First-principles data

crystal, space group, system, method, remark, result
substitutional B at the Mo site 1.7 Å below the Si-terminated (10-11) surface of hexagonal MoSi2, -, off-site relaxation of B, r2SCAN+rVV10 on rescaled rev-vdW-DF2 geometries, the same calculation in rev-vdW-DF2 missed its lab check on pure metals, "substitution energy of B for Mo (B referenced to gas-phase BH3 minus 3/2 H2, Mo to solid Mo) 1.70 eV"
OH-terminated amorphous HfO2 (6.7 OH nm⁻²), -, "reaction [C2H5O]* + HfCp(NMe2)3 → NMe2* + [C2H5O]Hf(C5H5)(NMe2)2 (HfCp(NMe2)3 = (cyclopentadienyl)tris(dimethylamido)hafnium) at a full inhibitor layer of ethanol (bound by EtOH + OH* → C2H5O* + H2O; 5.9 per nm²), less one molecule per cell,, A = 1.19 nm² per cell", rev-vdW-DF2//r2SCAN+rVV10, not checked against measurements; one patch of a glass that a learned potential made; other bonds change too; the separated products may be too high, "reaction energy including product desorption, relative to the separated reactants 0.20 eV"
gas-phase reaction MoF6 + cyclo[NHSiH2NHSiH2] → Mo(cyclo[NSiH2NHSiH2])F5 + HF, -, second reactant: a molecular model of a silazane ring of two Si; surface modeled: silicon nitride, ωB97M-V//ωB97X-D3(BJ), not checked against measurements; a structure keeps a stray imaginary mode, enthalpic barrier at 298 K from infinitely separated reactants along the singlet reaction path 57.7 kJ/mol
zincblende GeSi, No. 216, tantalum at the germanium position (TaGe), DD-RSH-CAM, a charge may not be stable, highest stable charge q 1 e
"Zn0.67Mg0.33O:S (wurtzite, 2.08% of anion sites substituted)", -, "0 GPa, Zn32Mg16O47S quasirandom supercell, single configuration", HSE06, not checked against measurements, longitudinal wave velocity along the c axis at constant electric displacement 6.81 km/s
isolated system of one neutral potassium atom and one neutral tin atom, -, lowest-energy electronic state found, scalar-relativistic r2SCAN, -, energy difference ΔE between the second-lowest and lowest electronic configurations found at a separation of 1.1 Å 0.91 eV; energy difference ΔE between the second-lowest and lowest electronic configurations found at a separation of 1.4 Å 0.98 eV; energy difference ΔE between the second-lowest and lowest electronic configurations found at a separation of 1.5 Å 0.92 eV; energy difference ΔE between the second-lowest and lowest electronic configurations found at a separation of 1.6 Å 0.86 eV; energy difference ΔE between the second-lowest and lowest electronic configurations found at a separation of 1.8 Å 0.69 eV; energy difference ΔE between the second-lowest and lowest electronic configurations found at a separation of 2 Å 0.33 eV
wurtzite AlN, -, "lithium at the aluminum position (LiAl), charge state -2, free-carrier scattering neglected, directionally averaged", HSE06 (partly with r2SCAN force constants) + T-matrix and Boltzmann transport, the same calculation in r2SCAN missed its lab check on dopants that give free carriers; the defect's scattering is probably a little low, "lattice thermal conductivity κ_L (300 K, 1e17 defects/cm³) 340 W/(m K); κ_lat(300 K) at a defect concentration of 1×10¹⁸ cm⁻³ 338 W/(m K); κ_lat(300 K) at a defect concentration of 1×10¹⁹ cm⁻³ 319 W/(m K); 300 K lattice thermal conductivity at a defect density of 1E20 cm-3 220 W/(m K); phononic thermal conductivity at 300 K with 1 × 10²¹ defects per cubic centimetre 86.0 W/(m K)"
interstitial H in amorphous In-Zn-O with an In/Zn atomic ratio of 1/5, -, "number of atoms: 150, sample index: 6", r2SCAN + transition-state theory, "a learned potential made the glass; the activation energy is too high, to judge by measurements", "Arrhenius E_a of defect diffusivity D, charge +1, 100–400 °C 0.96 eV; log₁₀(D₀ / cm² s⁻¹) for charge state +1, 100–400 °C -1.7"